## GeSi2N4 (P21/m), Se substituting for N (site 3 of 4), 1 in 16
WC results
remark: doubtful: it includes the strain energy of another functional's geometry
substitution energy: 4.63 eV

## Hf3CN2 (C2/c), F(N) defect (site 1 of 2), substitution level 1/12
SevenNet-l3i5 (machine-learned potential) results
substitution energy: 0.22 eV

## Pb2ZrTiO6 (P4mm), Bi(Pb) defect, substitution level 1/6
DFT-r2SCAN results
remark: doubtful: it includes the strain energy of another functional's geometry
substitution energy: 2.08 eV

## Cs2Mg2Br3I3 (P-6m2), Al(Mg) defect, substitution level 1/6
PET-OMat-S (machine-learned potential) results
substitution energy: 2.30 eV